Compound  Symmetry  Case  Functional  min. optical phonon freq. at Γ (imag. as negative) [1/cm]
Bi₄O₇  P1̄, no. 2  -2% biaxial strain in the (001) plane  DFT (PBEsol)  49.75
InGa₅Te₃Se₃  Cm, no. 8  -2% uniaxial strain along [010]  PET-OMAD-S+D3(BJ) (machine-learned potential)  34.92